Relaxed structures from a DFT study of MoBr4 adsorbed on Si-terminated Mo5Si3(110)

They can include metastable forms and reference structures, such as a clean host or a free molecule. Learned potentials proposed many of the starting structures, and made any amorphous part.

A slab (Br4Mo31Si24, net moment 0.9 μB), relaxed in rev-vdW-DF2 with the first 21 atoms held:
59
Lattice="10.0396 0 0 -0.743 10.012 0 0 0 22.5" pbc="T T F"
Si 9.141 0.834 6
Si 7.344 2.503 6
Si 5.547 4.172 6
Si 3.75 5.84 6
Si 1.953 7.509 6
Si 0.156 9.178 6
Mo 6.842 0.161 7.01
Mo 1.4 1.508 7.01
Mo 3.248 3.498 7.01
Mo 7.846 4.845 7.01
Mo -0.346 6.835 7.01
Mo 4.251 8.183 7.01
Si 4.121 0.834 7.129
Si 0.527 4.172 7.129
Si 6.973 7.509 7.129
Mo 8.93 2.409 8.058
Mo 5.758 2.597 8.058
Mo 5.335 5.746 8.058
Mo 2.164 5.935 8.058
Mo 1.741 9.083 8.058
Mo 8.61 9.272 8.058
Mo 5.005 0.014 9.415
Si 0.771 0.835 9.387
Si 7.473 0.832 9.385
Mo 3.235 1.657 9.444
Mo 1.427 3.336 9.418
Si 3.873 4.175 9.387
Si 7.228 4.176 9.408
Mo -0.37 5.004 9.438
Mo 7.857 6.688 9.436
Si 0.276 7.501 9.408
Si 3.629 7.504 9.385
Mo 6.081 8.336 9.39
Mo 5.731 2.597 10.725
Mo 5.368 5.731 10.747
Mo 1.74 9.111 10.725
Mo 8.627 9.24 10.746
Mo 8.923 2.396 10.767
Mo 2.177 5.943 10.766
Mo 6.833 0.156 11.74
Si 0.54 4.161 11.662
Si 6.876 7.599 11.716
Mo 4.255 8.193 11.739
Si 4.165 0.793 11.809
Mo 1.432 1.47 11.827
Mo 3.288 3.469 11.827
Mo 7.867 4.821 11.881
Mo -0.32 6.815 11.881
Si 9.13 0.768 12.758
Si 7.323 2.461 12.784
Si 5.558 4.142 12.809
Si 3.814 5.856 12.758
Si 1.994 7.532 12.783
Si 0.186 9.168 12.808
Mo 0.092 4.568 13.954
Br 2.071 2.736 14.088
Br 8.286 6.288 14.095
Br 8.803 3.004 15.4
Br 1.554 6.008 15.399

A slab (Br4Mo31Si24), relaxed in rev-vdW-DF2 with the first 21 atoms held:
59
Lattice="10.0396 0 0 -0.743 10.012 0 0 0 22.5" pbc="T T F"
Si 9.141 0.834 6
Si 7.344 2.503 6
Si 5.547 4.172 6
Si 3.75 5.84 6
Si 1.953 7.509 6
Si 0.156 9.178 6
Mo 6.842 0.161 7.01
Mo 1.4 1.508 7.01
Mo 3.248 3.498 7.01
Mo 7.846 4.845 7.01
Mo -0.346 6.835 7.01
Mo 4.251 8.183 7.01
Si 4.121 0.834 7.129
Si 0.527 4.172 7.129
Si 6.973 7.509 7.129
Mo 8.93 2.409 8.058
Mo 5.758 2.597 8.058
Mo 5.335 5.746 8.058
Mo 2.164 5.935 8.058
Mo 1.741 9.083 8.058
Mo 8.61 9.272 8.058
Mo 5.02 0.021 9.441
Si 0.785 0.839 9.367
Si 7.466 0.849 9.383
Mo 3.237 1.653 9.407
Mo 1.419 3.357 9.41
Si 3.88 4.163 9.372
Si 7.209 4.189 9.429
Mo -0.357 5.001 9.441
Mo 7.873 6.682 9.421
Si 0.287 7.515 9.388
Si 3.639 7.508 9.411
Mo 6.08 8.347 9.417
Mo 8.942 2.433 10.705
Mo 5.296 5.738 10.715
Mo 1.791 9.077 10.735
Mo 8.638 9.299 10.744
Mo 5.759 2.58 10.801
Mo 2.128 5.955 10.767
Mo 1.4 1.511 11.713
Mo 3.228 3.493 11.711
Si 7.02 7.552 11.662
Mo 6.858 0.175 11.814
Si 4.07 0.886 11.785
Si 0.561 4.13 11.784
Mo -0.329 6.83 11.827
Mo 4.298 8.201 11.891
Mo 7.774 4.893 11.954
Si 9.181 0.868 12.778
Si 7.413 2.504 12.767
Si 3.689 5.736 12.838
Si 1.963 7.536 12.822
Si 0.2 9.21 12.774
Si 5.425 4.017 13.018
Mo 5.938 6.396 13.519
Br 8.701 5.964 14.149
Br 5.335 9.094 14.107
Br 5.343 2.666 14.975
Br 5.546 6.167 15.977

A slab (Br4Mo31Si24), relaxed in rev-vdW-DF2 with the first 21 atoms held:
59
Lattice="10.0396 0 0 -0.743 10.012 0 0 0 22.5" pbc="T T F"
Si 9.141 0.834 6
Si 7.344 2.503 6
Si 5.547 4.172 6
Si 3.75 5.84 6
Si 1.953 7.509 6
Si 0.156 9.178 6
Mo 6.842 0.161 7.01
Mo 1.4 1.508 7.01
Mo 3.248 3.498 7.01
Mo 7.846 4.845 7.01
Mo -0.346 6.835 7.01
Mo 4.251 8.183 7.01
Si 4.121 0.834 7.129
Si 0.527 4.172 7.129
Si 6.973 7.509 7.129
Mo 8.93 2.409 8.058
Mo 5.758 2.597 8.058
Mo 5.335 5.746 8.058
Mo 2.164 5.935 8.058
Mo 1.741 9.083 8.058
Mo 8.61 9.272 8.058
Mo 5.005 0.005 9.434
Si 0.785 0.833 9.372
Si 7.472 0.819 9.405
Mo 3.236 1.655 9.415
Mo 1.405 3.349 9.408
Si 3.857 4.173 9.372
Si 7.223 4.16 9.38
Mo -0.365 4.996 9.428
Mo 7.87 6.678 9.423
Si 0.273 7.528 9.411
Si 3.615 7.496 9.387
Mo 6.068 8.333 9.423
Mo 5.771 2.544 10.731
Mo 5.335 5.709 10.724
Mo 8.62 9.321 10.721
Mo 8.904 2.449 10.758
Mo 2.123 5.931 10.762
Mo 1.792 9.091 10.802
Mo 1.398 1.537 11.713
Mo 3.26 3.504 11.719
Si 6.93 7.468 11.685
Si 4.076 0.882 11.788
Si 0.575 4.133 11.775
Mo 7.854 4.83 11.81
Mo -0.411 6.834 11.85
Mo 4.243 8.165 11.816
Mo 6.817 0.113 11.879
Si 3.788 5.801 12.741
Si 9.203 0.93 12.847
Si 7.315 2.494 12.818
Si 5.531 4.125 12.771
Si 1.953 7.49 12.846
Si 0.189 9.291 12.803
Mo 8.011 8.64 13.542
Br 8.678 5.918 14.11
Br 5.245 9.057 14.11
Br 1.942 7.522 15.14
Br 8.306 9.036 15.986

A slab (Br4Mo31Si24, net moment 0.2 μB), relaxed in rev-vdW-DF2 with the first 21 atoms held:
59
Lattice="10.0396 0 0 -0.743 10.012 0 0 0 22.5" pbc="T T F"
Si 9.141 0.834 6
Si 7.344 2.503 6
Si 5.547 4.172 6
Si 3.75 5.84 6
Si 1.953 7.509 6
Si 0.156 9.178 6
Mo 6.842 0.161 7.01
Mo 1.4 1.508 7.01
Mo 3.248 3.498 7.01
Mo 7.846 4.845 7.01
Mo -0.346 6.835 7.01
Mo 4.251 8.183 7.01
Si 4.121 0.834 7.129
Si 0.527 4.172 7.129
Si 6.973 7.509 7.129
Mo 8.93 2.409 8.058
Mo 5.758 2.597 8.058
Mo 5.335 5.746 8.058
Mo 2.164 5.935 8.058
Mo 1.741 9.083 8.058
Mo 8.61 9.272 8.058
Mo 4.991 0.003 9.428
Si 0.757 0.834 9.383
Si 7.467 0.847 9.39
Mo 3.228 1.64 9.428
Mo 1.407 3.352 9.407
Si 3.886 4.172 9.389
Si 7.223 4.175 9.416
Mo -0.357 4.999 9.421
Mo 7.863 6.688 9.422
Si 0.279 7.509 9.396
Si 3.627 7.491 9.383
Mo 6.09 8.326 9.408
Mo 5.731 2.567 10.745
Mo 2.119 5.935 10.733
Mo 8.614 9.226 10.734
Mo 8.932 2.439 10.783
Mo 5.366 5.75 10.783
Mo 1.751 9.093 10.753
Mo 6.815 0.085 11.722
Mo 1.407 1.516 11.727
Mo 3.175 3.465 11.723
Mo 4.26 8.19 11.726
Si 0.546 4.129 11.775
Mo -0.367 6.813 11.839
Si 6.928 7.524 11.776
Si 4.119 0.832 11.858
Mo 7.872 4.872 11.912
Si 9.107 0.791 12.753
Si 7.252 2.404 12.767
Si 5.456 4.073 12.766
Si 3.709 5.803 12.754
Si 1.977 7.52 12.792
Si 0.165 9.203 12.792
Br 8.892 5.967 14.259
Mo 7.097 4.04 14.582
Br 9.098 2.569 15.163
Br 5.488 5.933 15.158
Br 5.614 2.451 15.79

A slab (Br4Mo31Si24), relaxed in rev-vdW-DF2 with the first 21 atoms held:
59
Lattice="10.0396 0 0 -0.743 10.012 0 0 0 22.5" pbc="T T F"
Si 9.141 0.834 6
Si 7.344 2.503 6
Si 5.547 4.172 6
Si 3.75 5.84 6
Si 1.953 7.509 6
Si 0.156 9.178 6
Mo 6.842 0.161 7.01
Mo 1.4 1.508 7.01
Mo 3.248 3.498 7.01
Mo 7.846 4.845 7.01
Mo -0.346 6.835 7.01
Mo 4.251 8.183 7.01
Si 4.121 0.834 7.129
Si 0.527 4.172 7.129
Si 6.973 7.509 7.129
Mo 8.93 2.409 8.058
Mo 5.758 2.597 8.058
Mo 5.335 5.746 8.058
Mo 2.164 5.935 8.058
Mo 1.741 9.083 8.058
Mo 8.61 9.272 8.058
Mo 5.016 0.001 9.423
Si 0.79 0.832 9.405
Si 7.479 0.832 9.379
Mo 3.233 1.676 9.422
Mo 1.419 3.352 9.434
Si 3.885 4.184 9.387
Si 7.217 4.188 9.372
Mo -0.357 4.994 9.415
Mo 7.858 6.694 9.408
Si 0.282 7.499 9.372
Si 3.607 7.513 9.411
Mo 6.084 8.337 9.428
Mo 8.984 2.4 10.731
Mo 5.795 2.6 10.725
Mo 1.693 9.07 10.722
Mo 5.337 5.787 10.762
Mo 2.16 5.883 10.802
Mo 8.567 9.295 10.758
Si 4.159 0.879 11.685
Mo 7.841 4.833 11.719
Mo -0.376 6.836 11.714
Mo 6.858 0.153 11.81
Mo 3.265 3.507 11.816
Si 0.476 4.214 11.788
Si 7.015 7.463 11.775
Mo 4.247 8.247 11.85
Mo 1.445 1.537 11.879
Si 5.589 4.135 12.741
Si 9.147 0.863 12.817
Si 7.39 2.522 12.771
Si 3.769 5.841 12.845
Si 1.841 7.467 12.803
Si 0.065 9.109 12.848
Mo 2.329 9.725 13.542
Br 2.448 2.442 14.11
Br 5.093 9.262 14.11
Br 3.734 5.852 15.14
Br 1.957 9.403 15.986
